crystal, case, method, remark, "ETS − EIS, with the adsorbed reactant as initial state [eV]"
reaction MoO(acac)2(OH)* → MoO2(acac)2* + H* on Mo(110), acac: acetylacetonate, r²SCAN+rVV10//rev-vdW-DF2, the same calculation in rev-vdW-DF2 missed its lab check; the program warned about an electronic state, 1.29
elementary step CH3C(CH2)(O)C(CH2)CH2* + * → CH3C(CH2)(O)C(CH)CH2* + H* on Ru(10-11), -, r²SCAN+rVV10//rev-vdW-DF2, the same calculation in rev-vdW-DF2 missed its lab check, 0.54
NH2NH* → NH2* + NH* on Rh(111), -, rev-vdW-DF2, this method missed its lab check, 0.70